Calculations on the reaction Ni(CH2CHCH2)(Cp)* → Ni(cyclo[CCHCHCHCH])(CH2CHCH2)* + H* on Al/Ni-terminated NiAl(110) precovered with 12.8 Al per nm² (A = 0.94 nm²) with rev-vdW-DF2 (remark: the surface itself rearranges; a lower path, on which other bonds change too, may exist) yield a C-H distance in the transition state (breaking bond) of 1.37 Å, a magnitude of the transition state's imaginary frequency (rigid slab) of 932 cm-1 and a zero-point correction to the forward barrier of -0.17 eV.